Calculations on CH3CHCHC* → CH2CHCHC* + H* on Rh(100) with harmonic transition-state theory on r2SCAN+rVV10//rev-vdW-DF2 (remark: the same calculation in rev-vdW-DF2 missed its lab check on barriers) yield a log10 of the forward rate coefficient in s⁻¹ at 200 °C of 8.2, a log10 of the forward rate coefficient in s⁻¹ at 300 °C of 8.9, a log10 of the forward rate coefficient in s⁻¹ at 400 °C of 9.4 and a log10 of the reverse rate constant in s⁻¹ at 300 °C, per site at unit coverages of 5.7.